DFT results

| Compound | Space group | System | Method | Remark | Result |
|---|---|---|---|---|---|
| one platinum atom on an unsupported GaSe monolayer with one selenium vacancy on the upper side | - | - | RPBE on r²SCAN+rVV10 geometries | not checked against measurements; the path crosses beside the opening; a trap on the path costs more to leave; from below, a trap on the path costs more to leave | activation energy for passing through the sheet from above, starting from the landing site 2.87 eV; penetration barrier from below, relative to the landing site 0.29 eV |
| amorphous InGaZnO4 (cooled at 3 K/ps) | - | O atom (bonded to 1 In, 1 Ga and 1 Zn; 3.10 Å from the defect) at an O vacancy (charge +2; the missing O was bonded to 2 In, 1 Ga and 1 Zn; nearest metals Zn at 2.0 Å, In at 2.4 Å, Ga at 2.6 Å, In at 2.8 Å and Zn at 3.2 Å) | LAK on r²SCAN geometries | such values missed their lab check; a learned potential made the glass | ¹⁷O QCC (C_Q) 4.91 MHz |
| cubic Si (elemental silicon) | Fd-3m, #227 | cleavage through a sheet of In on Si sites in the (100) plane, 1.69 In per nm² or 1 per 4 primitive cells of the plane, neutral cell, cut between atomic planes 1.36 Å apart | DFT (r2SCAN) | not checked against measurements | change in work of separation per In solute atom vs. the undoped crystal, without surface relaxation -2.27 eV; ideal cleavage strength (rigid separation) 28.5 GPa; change in peak cohesive stress (σ_max − σ_max,pure)/σ_max,pure -15.6 % |
| reaction Ru(acac)2(CO)2* → Ru(acac)2(CO)* + CO* on Ru(0001) precovered with 5.0 H per nm² | - | 1.59 nm² cell, acac: acetylacetonate | RPBE//rev-vdW-DF2 | the search may have missed a lower arrangement of the layer; the reactant is unbound in this method, so this means little | forward activation barrier from the adsorbed reactant 0.11 eV |